aqueous [SnCl4]²⁻, distorted seesaw, singlet by ωB97M-V/SMD//B3LYP-D4 with no outer waters => lowest Sn–Cl bond order (Wiberg) 0.37, WBI_max(Sn–Cl) 0.62